DFT results

According to HISS, a Si dangling bond (backed by one Ge, one O and one Si) with added O near the interface of HfO2/SiO2 on Si0.75Ge0.25(001) strained to Si (0.6 Å into the Si0.75Ge0.25 from interface 1, the upper (001) face of Si0.75Ge0.25 against SiO2) (remark: one site in one model; one charge is only metastable; a lower structure may be missing; the passivant also bonds to other atoms; the same calculation in HSE06 missed its lab check) has a transition level above valence band of Si0.75Ge0.25 (0/-1) of -0.29 eV.
According to TASK, a Ge DB (Si3≡Ge•) near the relaxed-Si0.75Ge0.25(001)/SiO2 interface (0.6 Å deep in Si0.75Ge0.25, measured from interface 2) (remark: one site in one model; the same calculation in HSE06 failed its lab check on Si and SiC) has a transition level above valence band of Si0.75Ge0.25 (0/-1) of 0.53 eV.